formula & case & method & remark & F-C distance at the transition state (a bond that the reaction breaks) [Å] & lower bound on the transition state's imaginary frequency [cm-1] \\
\hline
clean (111) face of In2O3 in the bixbyite structure & etch step CH3F(g) → CH3 (on 1 O) + F (on 2 In) (CH3F breaking its C-F bond), 1.78 nm² supercell & r2SCAN+rVV10 & - & 2.05 & 544 \\
adsorbate-free amorphous InGaZnO4 & etch step CHF3(g) → CHF2 (on 1 O) + F (on 1 Ga) (CHF3 breaking its C-F bond), surface unit cell of 1.16 nm² & r2SCAN+rVV10 & one patch of a glass that a learned potential made & 2.23 & 379 \\
bare (10-10) surface of wurtzite ZnO & etch step CH2F2(g) → CH2F (on 1 O and 1 Zn) + F (on 1 Zn) (CH2F2 breaking its C-F bond), 1.34 nm² supercell & r2SCAN+rVV10 & - & 1.93 & 412 \\
adsorbate-free amorphous HfO2 & etch step CH2F2(g) → CH2F (on 1 Hf and 1 O) + F (on 1 Hf) (CH2F2 breaking its C-F bond), surface unit cell of 1.19 nm² & r2SCAN+rVV10 & one patch of a glass that a learned potential made & 1.88 & 355 \\